formula & symmetry & case & functional & result \\
\hline
NaMn$_{2}$InS$_{4}$ & I-42m & - & PBE & volume 24 Å³/atom \\
1T-hafnium diselenide & - & +3% (0001) biaxial strain, out-of-plane dimension fixed & PBE+D3(BJ) & energy relative to the unstrained cell 16.93 meV/atom; mean in-plane stress, positive in tension 3.840 GPa \\
RhCo & P-6m2 & +2% biaxial strain in the (0001) plane & PBE & magnetic moment 1.2 μB/atom \\
Na$_{2}$MgSe$_{2}$ & Ibam & under uniaxial strain of -2.4% in the [001] direction & PBE0 & calculated smallest direct gap 3.828 eV \\
Pt$_{2}$PdTiSi$_{4}$ & Pm & - & PBE & formation energy -0.6 eV/atom \\
Sn$_{4}$S$_{5}$Se$_{3}$ & Pm & constrained to the W$_{4}$S$_{5}$Se$_{3}$ lattice & PBE+D3(BJ) & density of states within about 0.4 eV of the Fermi level 0.359 states/eV per atom \\
AlInN$_{2}$ & R-3m & - & LDA & formation energy -0.7 eV/atom \\
Au$_{5}$Cl$_{3}$Br$_{2}$ & Immm & - & PBE+rVV10L+U & calculated band gap 0.0 eV \\